Computed values

## Sr$_3$PbO$_5$ (#215)
r²SCAN results
harmonic mean of the directional hole effective masses: 1.568 m_e

## Pb2SeO4F2 (C2/c)
LDA results
harmonic mean of the directional hole effective masses: 1.121 m_e

## KSnFBr$_2$ (#11), sheet, 1-layer
r2SCAN+D3(BJ) results
harmonic mean of the directional hole effective masses: 1.190 m_e

## Cd$_2$ZnSeTe$_2$ (#8)
LDA results
harmonic mean of the directional hole effective masses: 0.132 m_e

## Pb$_3$GeSn$_8$S$_8$Te$_2$Se$_2$ (#8)
r²SCAN results
harmonic mean of the directional hole effective masses: 0.295 m_e

## Ag$_3$AuAl$_4$S$_2$Te$_6$ (#1)
GGA-PBEsol results
harmonic mean of the directional hole effective masses: 0.228 m_e

## ScCuOS (P4/nmm)
r2SCAN-L results
harmonic mean of the directional hole effective masses: 0.873 m_e

## Ag4Ga4Se7S (P1)
PBEsol+D3 results
harmonic mean of the directional hole effective masses: 0.175 m_e

## tetragonal BiOCl (P4/nmm), sheet, 2 layers
r2SCAN+D3(BJ) results
harmonic mean of the directional hole effective masses: 0.728 m_e

## BaLa$_2$SnO$_6$ (#14)
r²SCAN results
harmonic mean of the directional hole effective masses: 1.521 m_e

## InAl$_3$As$_3$Sb (#8)
r2SCAN+D3(BJ) results
harmonic mean of the directional hole effective masses: 0.211 m_e

## SnPS$_3$ (#148), sheet, 2 monolayers
rev-vdW-DF2 results
harmonic mean of the directional hole effective masses: 0.522 m_e

## chalcopyrite cadmium silicon arsenide
GGA-PBEsol results
harmonic mean of the directional hole effective masses: 0.104 m_e

## Cs$_2$CaI$_4$ (#139)
rev-vdW-DF2 results
harmonic mean of the directional hole effective masses: 1.744 m_e

## BaSrBi$_4$S$_{12}$ (#12)
HSE12 results
remark: doubtful
harmonic mean of the directional hole effective masses: 1.320 m_e

## MgZn$_4$Se$_5$ (#82)
r²SCAN results
harmonic mean of the directional hole effective masses: 0.332 m_e

## Pb2SSe (Fmmm)
r2SCAN+rVV10 results
remark: doubtful
harmonic mean of the directional hole effective masses: 0.139 m_e

## Hf$_2$Pt$_3$S$_7$Se$_3$ (#8), sheet, 1-layer
r2SCAN+D3(BJ) results
harmonic mean of the directional hole effective masses: 0.257 m_e

## Tl$_4$ZrTe$_4$ (#12)
r2SCAN+rVV10 results
harmonic mean of the directional hole effective masses: 0.489 m_e

## CsRbI$_2$Cl$_{12}$ (#166)
AM05 results
harmonic mean of the directional hole effective masses: 0.963 m_e
isotropic shear modulus μ (Hill approximation): 2.45 GPa
polycrystalline Young's modulus (Hill): 6.54 GPa
C$_{11}$: 8.10 GPa
C$_{12}$: 4.05 GPa
C$_{13}$: 4.44 GPa

## Ca$_2$MgAsSb (#36)
GGA-PBEsol results
harmonic mean of the directional hole effective masses: 0.464 m_e

## InGaSSe (Cm)
rev-vdW-DF2 results
harmonic mean of the directional hole effective masses: 0.313 m_e

## Mg$_2$Sn$_2$GeO$_8$ (#5)
WC results
remark: doubtful
harmonic mean of the directional hole effective masses: 2.529 m_e

## K$_4$H$_3$F (#139)
GGA-PBEsol results
harmonic mean of the directional hole effective masses: 1.152 m_e
isotropic shear modulus μ (Hill approximation): 12.69 GPa
polycrystalline Young's modulus (Hill): 30.88 GPa
C$_{11}$: 39.29 GPa
C$_{12}$: 7.84 GPa